According to DFT (LDA), a 2D sheet of ordered ZrS0.5Se1.5 in Cm (1 layer) has an electron band mass of 0.37 m_e.

According to r²SCAN+D3(BJ), ZnZrO3 (zinc zirconate) in C2/m has an electron band mass of 0.48 m_e.

According to r²SCAN+rVV10, BiSSbTe2 in R3m has an electron band mass of 0.10 m_e.

At the WC level, Cu2InO4Sc in P-3m1 shows an electron band mass of 0.49 m_e.

According to GLLB-SC, ordered W0.5Mo0.5Te2 in Cm (remark: doubtful) has an electron band mass of 0.46 m_e.

At the DFT-PBEsol level, a sheet of TiPt2Te2Se4 (remark: doubtful: the gap is so narrow that the bands may be inverted) shows an electron band mass of 0.58 m_e.

At the DFT-PBEsol level, AgO3RbTi in C2/c shows an electron band mass of 0.66 m_e.

According to optB88-vdW, antifluorite rubidium selenide has an electron band mass of 0.30 m_e.